DFT results

## a free-standing (101) film of 8 cation layers cut from non-polar orthorhombic (Pbcn) HfO2, indexed on a 4.9 × 5.7 × 5.2 Å cell, with 3 H2O taken up on each face per 41 Å² cell
LDA on r2SCAN+rVV10 geometries results
remark: not checked against measurements; sensitive to the arrangement of H
magnitude of the vacuum-level offset between the two faces: 0.00 eV

## Cl at the fcc Ir Σ9 (114)[1-10] symmetric tilt GB, solute coverage of one atom per 1.25 nm²
RPBE results
remark: only its sign in r2SCAN was checked against measurements; the parted cell's thin grains changed as it relaxed
change in Griffith work of interfacial separation per solute atom (Rice-Wang, negative if embrittling), solute kept at the site where cleavage finds it: -2.83 eV

## anatase TiO₂ with 1 Ti replaced by Si in a supercell of 8 formula units, (101) film at +2% biaxial strain, space group Cm, the ideal anatase cell's axes, single domain at 0 K and fixed strain
PBEsol results
remark: the same calculation in r2SCAN+rVV10 missed its lab check; r2SCAN+rVV10 missed a lab check of how strain shifts anatase's soft mode
through-thickness polarization induced by a 1 MV/cm field (polarity with the stronger response): 3.20 μC/cm2
out-of-plane energy storage density at 1 MV/cm (softer polarity): 1.59 J/cm³

## zincblende SiC, Zr substitutional on C, neutral, Zr relaxed off-center, resembling a vacancy-interstitial pair
HSE06 (partly with r2SCAN force constants) + T-matrix and Boltzmann transport results
remark: the same calculation in r2SCAN missed its lab check; may not be converged in the phonon mesh; from a small supercell, whose images affect the defect strongly
defect concentration nd that lowers κL by 10% at room temperature: 1.3e+18 cm⁻³
defect concentration nd that lowers κL by 50% at room temperature: 2.4e+19 cm⁻³

## BSG dielectric containing four boron atoms per 15 silicon atoms (represented by Si₃₀B₈O₇₂), reaction B-O + HF → B-F + H-O of one molecule with one B-O bond, for one 1.37 Å B–O bond chosen for a low-energy transition state, attacked B bonded to 3 O, leaving O bonded to 1 B and 1 Si with a bond angle of 125°
rev-vdW-DF2 on r2SCAN+rVV10 geometries results
remark: not checked against measurements; the glass is a bond-switching model
E(pre-reaction complex) − E(empty glass) − E(free molecule): -0.42 eV

## CuAu-ordered Ga₀.₅Al₀.₅As (P-4m2), Si substitutional on As, alloy with an ordered atomic arrangement
HSE06 results
remark: not checked against measurements
maximum stable charge state: 0.00 e
lowest thermodynamically stable charge state: -1 e

## pair of neutral Ar and W atoms in vacuum, lowest electronic state found, unrestricted calculation
scalar-relativistic MP2 results
remark: unlike r2SCAN's
number of spin-up minus spin-down electrons with the atoms 1.2 Å apart: 0.00

## short-circuited LaNiO₃(001)/wurtzite AlN(0001)/LaNiO₃(001) capacitor with LaO-terminated electrodes, 8-cation-plane slab, perovskite LaNiO₃ (cubic phase) strained in plane to fit the ferroelectric, abrupt interfaces, no domain walls
PBEsol on r2SCAN+rVV10 geometries results
remark: the same calculation in r2SCAN+rVV10 missed its lab check; an electrode reconstructed; a band edge is near the Fermi level in r2SCAN+rVV10, so carriers may spill into the film; includes any change in the interface's bonding
Φn(P away from electrode) − Φn(P toward electrode): 3.97 eV

## conversion of adsorbed C₂H₅ and adsorbed oxygen into adsorbed C₂H₄ and adsorbed OH on Co(0001)
rev-vdW-DF2 results
C–H distance in the transition state, breaking bond: 1.57 Å
r(H···O) of the newly forming bond in the transition structure: 1.30 Å
magnitude of the imaginary frequency at the transition state in the rigid-slab approximation: 1470 cm-1
Q_ads^TS (Bader, net): -1.06 e
zero-point energy correction to the forward activation energy: -0.16 eV

## Ca5 Pt2 (C2/c), crystal structure from r²SCAN, cell edges b, c, a in order of increasing length
LAK + Boltzmann transport with a constant mean free path results
remark: the same calculation in r2SCAN missed its lab check
effective carrier density derived from the magnitude of the averaged Hall coefficient at 295 K: 1.70 ×10²² cm⁻³
μ_Hall/ℓ (T = 295 K, MFP ℓ in nm): 1.32 cm²/(V s)

## gas-phase dissociation Hf(iPr)Cl3⁺ → Hf(iPr)Cl2 + Cl⁺
ωB97M-V//ωB97X-D3(BJ) results
remark: not checked against measurements
dissociation energy at 0 K: 9.90 eV

## pseudomorphic Al on Mo(110)
PBEsol results
remark: the same calculation in r2SCAN+rVV10 missed its lab check on wetting
energy per atom to add ML 1, referenced to strain-free bulk metal (negative if wetting): -0.82 eV
incremental formation energy per atom of layer 2 vs. unstrained bulk metal: -0.15 eV
surface energy change Δγ at 1 ML, with the film metal referenced to its bulk: -1.90 J m-2
cohesive energy per atom of the first monolayer on the substrate, including film–substrate bonding, vs. free atoms (positive = bound): 4.63 eV
energy cost per atom of placing the first monolayer in the second layer, with the substrate's top layer above it: 0.80 eV

## Mo1 Si2 (I4/mmm), slip along [100] on the (001) plane, d = 1.33 Å between the atomic planes on either side of the cut
RPBE on r2SCAN geometries results
remark: not checked against measurements
γ_usf with in-plane atomic positions held fixed and relaxation along the plane normal: 2852 mJ/m²

## clean NiSi(010) surface (indexed in Pnma with b as the shortest axis), Ga atom (in C2H5Ga; bonded to C, and to 2 Ni of the surface) of reacted GaEt3 (split into C2H5Ga (on Ni) and 2 × C2H5 (on Si)), surface coverage 0.89 nm⁻²
PBEsol ΔSCF on r2SCAN+rVV10 geometries results
remark: not checked against measurements; the thin slab distorts; the surface is metastable, as it has a lower form; other products may be lower
core-level Ga 2p3/2 binding-energy shift (relative to Ga bonded to 3 C in gaseous GaEt3, after adding the adsorbate-free surface's work function): -1.32 eV

## bare W(110), reaction Hf(NMe2)4 → Hf(NMe2)3* + NMe2* (Hf(NMe2)4 = tetrakis(dimethylamido)hafnium) at a full inhibitor layer of acetic acid (bound by AcOH → C2H3O2* + ½ H2; 7.4 per nm²), less one molecule per cell,, 1.48 nm² cell, gas at 10 Pa
transition-state theory on r2SCAN+rVV10 results
remark: not checked against measurements; from a constrained structure, not a true saddle; the final products' energy is unknown; the inhibitors move aside, over an unknown barrier; with estimated vibrations
log10 of the site-normalized net reaction rate in s⁻¹ at 150 °C, with competing channels neglected: -44.6
log10 of the site-normalized net reaction rate in s⁻¹ at 250 °C, with competing channels neglected: -37.4
log10 of the site-normalized net reaction rate in s⁻¹ at 350 °C, with competing channels neglected: -32.5

## gaseous HfCl3(NEt2), name: trichloro(diethylamido)hafnium
binary-encounter-Bethe (BEB) theory on Hartree-Fock orbitals with an ωB97M-V threshold results
remark: not checked against measurements; Hartree-Fock's electronic state may differ from DFT's
total ionisation cross section σ_ion for 10 eV electrons: 0.154 Å²
total ionisation cross section σ_ion for 12 eV electrons: 0.455 Å²
total ionisation cross section σ_ion for 15 eV electrons: 2.41 Å²
total ionisation cross section σ_ion for 20 eV electrons: 8.13 Å²
total ionisation cross section σ_ion for 30 eV electrons: 16.3 Å²
total ionisation cross section σ_ion for 50 eV electrons: 23.1 Å²

## P2 Ru2 Sr1 (I4/mmm), r2SCAN-relaxed structure
r2SCAN with spin–orbit coupling + Boltzmann transport with a constant mean free path results
remark: not checked against measurements
transverse Lorentz-force magnetoresistance Δρ/ρ (mean over three axes, B × MFP = 100 T nm): 0.34 %
transverse Lorentz-force magnetoresistance Δρ/ρ (mean over three axes, B × MFP = 1000 T nm): 17 %
orbital LMR at B × MFP = 100 T nm (mean of three axes): 0.048 %
orbital LMR at B × MFP = 1000 T nm (mean of three axes): 1.7 %

## (0001) face of beta-Si₃N₄ bearing 6.0 NH₂ and 6.0 NH species per square nanometre, C atom (in C6H16HfN2; bonded to 2 H, N and C; one of 2 alike) of the adsorbed product of the step N-H* + N-Hf(NEtMe)3* → (N)2Hf(NEtMe)2* + HNEtMe (earlier: Hf(NEtMe)4 binds at N-H and loses NEtMe as HNEtMe), surface coverage 0.67 nm⁻²
PBEsol ΔSCF on r2SCAN+rVV10 geometries results
remark: its lab check passed, but had no case like this; the product may have lower forms
C 1s core-level binding energy (CLBE, from the surface's pre-adsorption vacuum level, aligned to one measured peak): 289.41 eV

## splitting of CHCCH* into CHC* + CH* on the mixed nitrogen/titanium-terminated TiN(100) surface
harmonic transition-state theory on r2SCAN+rVV10//rev-vdW-DF2 results
remark: the same calculation in rev-vdW-DF2 missed its lab check on barriers
log10 of the forward rate coefficient in s⁻¹ at 200 °C: -11.2
log10 of the forward rate coefficient in s⁻¹ at 300 °C: -6.9
log10 of the forward rate coefficient in s⁻¹ at 400 °C: -3.9
log10 of the backward rate constant in site⁻¹ s⁻¹ at 300 °C and unit coverages: 3.7

## bare ruthenium(0001), reaction Ru(chd)(CO)3 → C9H7O3Ru* + H* (by C-H scission; Ru(chd)(CO)3 = tricarbonyl(1,3-cyclohexadiene)ruthenium) at a full inhibitor layer of butanethiol (bound by BuSH → C4H9S* + ½ H2; 5.7 per nm²), less one molecule per cell,, surface cell area 1.57 nm², p = 10 Pa
transition-state theory on optB88-vdW//r2SCAN+rVV10 results
remark: not checked against measurements; a product has no bond to the surface, and might desorb; an unconfirmed saddle; assumes that the H is carried off; with estimated vibrations
log10 of the site-normalized net reaction rate in s⁻¹ at 150 °C, with competing channels neglected: -11.3
log10 of the site-normalized net reaction rate in s⁻¹ at 250 °C, with competing channels neglected: -9.9
log10 of the site-normalized net reaction rate in s⁻¹ at 350 °C, with competing channels neglected: -9.0

## isolated F adatom on an unsupported hBN monolayer
r2SCAN+rVV10 results
remark: such values missed their lab check
(0/-1) CTL above the VBM: 1.09 eV
(0/-1) charge transition level relative to the vacuum level: -4.95 eV

## a-InGaZnO₄ slab with a surface OH concentration of 6.9 per nm², reaction O-H* + BCl3 → O-BCl2* + HCl (first ligand exchange), A_cell = 1.16 nm²
HSE06-D3(BJ)//r2SCAN+rVV10 results
remark: one patch of a glass that a learned potential made; other bonds change too
calculated final-state band gap Eg of the thin slab (with surface states, without any gas-phase product): 3.01 eV
highest occupied orbital energy E_HOMO of the reacted slab (vacuum level at zero, any gaseous product desorbed): -6.80 eV
vacuum-referenced LUMO level of the slab after the step and desorption of any gaseous product: -3.79 eV

## Sn-doped polar orthorhombic (Pca2_1) ZrO₂ with Sn on 6.25% of the cation sites and uncompensated vacancies on 1.56% of the O sites, cell and ions relaxed to zero stress, single Zr₃₀Sn₂O₆₃ SQS cell
PBEsol results
remark: not checked against measurements
BH: 187 GPa
isotropic aggregate shear modulus, (GV + GR)/2: 95 GPa

## β-ZrF4(-111), reaction Zr* + 4 F* + 4 Sn(acac)2(g) → Zr vacancy + Zr(acac)4(g) + 4 SnF(acac)(g) at a top Zr atom (originally bonded to 6 F), 1.80 nm² cell
ωB97M-V//r2SCAN+rVV10 results
remark: r2SCAN+rVV10 missed its lab check on which materials etch
overall reaction energy per removed atom: 1.89 eV

## SiF₂I + F channel of gas-phase SiF₃I dissociation
CCSD(T)//ωB97X-D3(BJ) results
remark: not checked against measurements
ΔE_diss(0 K): 6.80 eV

## gaseous HNEt2, name: diethylamine
PBE0-D3(BJ)//ωB97X-D3(BJ) results
vertical ionisation energy (VIE): 8.52 eV
adiabatic ionization potential: 7.77 eV

## As1 Nb1 (I4₁md), isolated 0.59 nm thick (001) slab, asymmetric slab of 4 atomic layers, ordered H adlayer (8.3 atoms/nm²) on the Nb-terminated top surface
RPBE on rescaled r2SCAN geometries results
remark: functionals differ widely on its moments
largest atomic moment, m_max: 0.39 μB
minimum local magnetic moment (negative if antiparallel to the largest): -0.01 μB
net total of the atom-resolved magnetic moments (5-atom cell): 0.42 μB

## MnP-type IrSi (Pnma), crystal structure from r2SCAN, cell edges b, a, c in order of increasing length
r2SCAN with spin–orbit coupling results
remark: the lattice has imaginary phonons at 295 K in one or more functionals
vF (Fermi-surface average): 4.70 ×10⁵ m/s

## amorphous Ga-Zn mixed oxide with a molar Ga-to-Zn ratio of 1:1, Ga atom (bonded to 4 O; 3.30 Å from the defect) (the higher in shift of 2 such) at an O vacancy (charge 0; the missing O was bonded to 1 Ga and 3 Zn; nearest metals Zn at 1.5 Å, Ga at 1.7 Å, Zn at 1.8 Å, Zn at 2.5 Å and Ga at 3.3 Å)
r2SCAN results
remark: not checked against measurements; a learned potential made the glass; with the core hole its sign may differ
initial-state Ga 1s core-level shift (CLS) from the mean Ga binding energy in the defect-free film: -0.40 eV
Ga 1s binding energy shift in the initial-state approximation, relative to the same atom without the defect: -0.14 eV

## AlH2(MeCp) adsorbed on Al/Sc-terminated Al3Sc(111)
optB88-vdW//rev-vdW-DF2 results
remark: the same calculation in rev-vdW-DF2 missed its lab check; some starts fell apart, so it may be short-lived
surface binding energy of the adsorbate, Eb (negative if bound): -1.81 eV
formation energy E_f with respect to solid aluminum and gaseous CH₄ and H₂: 5.12 eV

## 2×1-reconstructed Si₀.₅Ge₀.₅(100) surface, one H per dimer atom, etch step (*Ge)2(*SiH)GeF + HF(g) → (*Ge)2GeF2 + *SiH2 (HF breaking the Ge-Si dimer bond), 1.22 nm² slab cell
transition-state theory on RPBE//r2SCAN+rVV10 results
remark: r2SCAN+rVV10 missed its lab check on barriers; one random arrangement of the alloy
log10(rate/s⁻¹) per free site, from the gas at 1 Torr and 25 °C: -18.8
log10(rate/s⁻¹) per free site, from the gas at 1 Torr and 250 °C: -9.3
log10(rate/s⁻¹) per free site, from the gas at 1 Torr and 600 °C: -4.2
log10 of the surface reaction rate constant in s⁻¹ at 25 °C, from the adsorbed state: -11.3

## solid Ti(C5H5)2Cl2, molecular crystal, space group P-1, 4 formula units per primitive cell, hypothetical packing copied from the Zr analogue
r2SCAN+rVV10//rev-vdW-DF2 results
remark: the same calculation in rev-vdW-DF2 missed its lab check on differences between like compounds; melting and decomposition are ignored
log₁₀[p_vap(25 °C)/Pa]: -4.7
log₁₀[p_vap(125 °C)/Pa]: 0.3
log₁₀[p_vap(175 °C)/Pa]: 2.0
log₁₀[p_vap(225 °C)/Pa]: 3.3
temperature giving 1 Torr saturation vapor pressure over the solid: 452 K